Calculated properties

crystal & space group & method & remark & elastic constant C12 [GPa] & Poisson's ratio (Hill average) & longitudinal speed of sound in a polycrystal [km/s] & measured \\
\hline
rutile GeO2 & P42/mnm, No. 136 & HSE06 hybrid DFT & doubtful: two programs disagree under PBEsol & 179.0 & 0.251 & 8.540 & C12 = 188.2 GPa (rutile structure, 298 K), Poisson's ratio = 0.256 (rutile, 293 K, Hill average of single-crystal elastic constants, ultrasonic pulse), longitudinal speed of sound = 8.56 km/s (rutile, 293 K, Hill average of single-crystal elastic constants, ultrasonic pulse) \\